We ran r2SCAN+SOC on Hf_Zr in orthorhombic Ge2 Pd3 Zr1 [Pmc21] (sublattice concentration 1/4) (remark: doubtful: it includes the strain energy of another functional's geometry) and found that its substitution energy is 0.26 eV.
When Hf_Co (site 1 of 2) in C14 TaCo2 (sublattice concentration 1/24) is calculated with r²SCAN, the substitution energy is 0.72 eV.